DFT results

r²SCAN gives orthorhombic MgO (#72) an effective hole mass along the crystallographic c axis of 0.56 mₑ, a hole effective mass along the b axis of 2.1 mₑ and a m*<sub>h</sub>,a of 2.4 mₑ. r2SCAN+U predicts that orthorhombic CoBa<sub>2</sub>F<sub>6</sub> (#64) has an effective hole mass along the crystallographic c axis of 38 mₑ. r2SCAN+U predicts that Ba3PaV2O9 (Cm) has a m*<sub>h</sub>,a of 1.4 mₑ, a hole effective mass along the b axis of 3.8 mₑ and an effective hole mass along the crystallographic c axis of 6.9 mₑ. r²SCAN gives monoclinic Rh<sub>2</sub>Mn<sub>3</sub>Se<sub>8</sub> (#12) a hole effective mass at 9° from the normal to the ab plane of 0.64 mₑ, a hole effective mass at 9 degrees from the crystallographic a direction of 1.4 mₑ and a hole effective mass along the b axis of 1.7 mₑ. r2SCAN+rVV10 predicts that monoclinic NpLa<sub>2</sub>Tl<sub>3</sub>Te<sub>6</sub> (#12) has a hole effective mass at 2° from the normal to the ab plane of 0.28 mₑ, a hole effective mass along the b axis of 0.38 mₑ and a hole effective mass at 2 degrees from the crystallographic a direction of 0.39 mₑ. r2SCAN+U predicts that trigonal RuFeSrO<sub>6</sub> (#149) has a basal-plane hole effective mass of 1.3 mₑ and an effective hole mass along the crystallographic c axis of 43 mₑ. r²SCAN predicts that Ag4CdGe2S7 (Cc) has a hole effective mass along the b axis of 1.2 mₑ, a valence-band hole effective mass at an angle of 4° to c of 1.2 mₑ and a valence-band hole effective mass at an angle of 4° to the reciprocal axis a* of 9.6 mₑ. r2SCAN+U gives monoclinic WCsF<sub>6</sub> (#15) a hole effective mass m<sub>h</sub>* at 10° to the [10−1] axis of 42 mₑ. r2SCAN+rVV10 gives triclinic C<sub>20</sub>H<sub>26</sub>N<sub>4</sub>O<sub>6</sub> (#2) an effective mass of holes in the [1−10] direction of 19 mₑ. r2SCAN+U gives (VO)3(AsO4)2·2H2O (P-1) a hole effective mass m<sub>h</sub>* at 23° to the [1−10] axis of 4.3 mₑ and a hole effective mass m<sub>h</sub>* at 2° to the [110] axis of 20 mₑ. r²SCAN gives Li3Y2NpS6 (C2/m) a hole effective mass along the b axis of 2.8 mₑ and a m*<sub>h</sub>,a of 8.0 mₑ. r²SCAN gives monoclinic IrMgY<sub>2</sub>O<sub>6</sub> (#14) a hole effective mass along the b axis of 2.6 mₑ, a hole effective mass at 18 degrees from the crystallographic a direction of 7.1 mₑ and a hole effective mass at 18° from the normal to the ab plane of 17 mₑ.